First-principles data

- gaseous ZrF2(NMe2), name: (dimethylamido)difluorozirconium: ωB97X-D3(BJ) ZPE 2.332 eV
- amorphous InGaZnO$_{4}$ quenched at 270 K/ps, O atom (bonded to 2 In, 1 Ga and 1 Zn; to 2 In and 1 Ga without the defect; 3.47 Å from the defect) at interstitial H (charge -1; as a hydroxyl; nearest metals Zn at 2.4 Å, Ga at 2.4 Å, Ga at 2.8 Å, Ga at 3.4 Å and Ga at 3.6 Å): HSE06 on r²SCAN geometries (remark: such values missed their lab check; a learned potential made the glass; metals trap two of the electrons, and in HSE06 such forms are almost never as stable as charge +1; includes a lasting rearrangement of the glass) ¹⁷O quadrupolar coupling constant C_Q 4.37 MHz
- the gas-phase reaction Si(iPr)Cl3 → SiCl3 + iPr: r²SCAN-D4//PBE0-D3(BJ) BDE_298 327.3 kJ mol⁻¹
- bare Mo(110) surface, reaction [C4H10O3P]* + Mo(CO)6 → [C4H10O3P]Mo(CO)5* + CO at a full inhibitor layer of butylphosphonic acid (bound by BuPO3H2 → PC4H10O3* + ½ H2; 5.9 per nm²), less one molecule per cell,, 1.54 nm² supercell, gas pressure 10 Pa: transition-state theory on rev-vdW-DF2//r²SCAN+rVV10 (remark: not checked against measurements; from a constrained structure, not a true saddle; the reference layer relaxed to a lower form; with estimated vibrations) Arrhenius activation energy referenced to the adsorbed state at 250 °C 5.88 eV, log10(k/s⁻¹) from the adsorbed state at 250 °C -47.7, log10 of the fraction of impinging molecules that react at 250 °C -61.9
- gas-phase dissociation SnMe3(GeH3) → SnMe2(GeH3) + CH3: ωB97M-V//ωB97X-D3(BJ) (remark: not checked against measurements) bond cleavage energy at 0 K 2.91 eV
- H-decorated O vacancy near the interface of amorphous SiO$_{2}$ on amorphous InGaZnO$_{4}$, in the amorphous InGaZnO$_{4}$, 1.3 Å away from interface 1: hybrid DFT (HSE06) (remark: one site in one model; a lower structure may be missing; the passivant doesn't stay bonded at the defect; includes a wider rearrangement of the stack; not checked against measurements) binding energy (positive if bound) relative to interstitial H 6.0 Å into the amorphous InGaZnO$_{4}$, Fermi level at the VBM of amorphous InGaZnO$_{4}$ 0.10 eV, binding energy (positive if bound) relative to interstitial H 6.0 Å into the amorphous InGaZnO$_{4}$, Fermi level at mid-gap of amorphous InGaZnO$_{4}$ 0.10 eV, hydrogen binding energy with respect to interstitial H 6.0 Å into amorphous InGaZnO$_{4}$ (positive = bound), Fermi level at the conduction-band minimum of amorphous InGaZnO$_{4}$ 0.10 eV
- hexagonal lanthana (space group #164), O vacancy neighboring the H interstitial, lowest-energy structure taken separately for each charge: hybrid DFT (HSE06) (remark: the spin is unsure; not checked against measurements) relaxation volume at charge -2, Fermi level at the top of the valence band 6.4 Å3, defect relaxation volume in charge state -2 at E$_{F}$ = E$_{CBM}$ 4.7 Å3
- the gas-phase silylation ZrCl4 + SiHCl3 → Zr(SiCl3)Cl3 + HCl: PW6B95-D3(BJ)//ωB97X-D3(BJ) (remark: not checked against measurements; the saddle lies below the separated products) activation enthalpy at 298 K relative to the separated reactants on the singlet surface 180.1 kJ mol⁻¹